Calculated properties

When Re2Cr (P-3m1) (under biaxial strain of +2.4% in the (10-10) plane, other dimensions fixed) is calculated with PBEsol, the theoretical bandgap energy is 0.0 eV.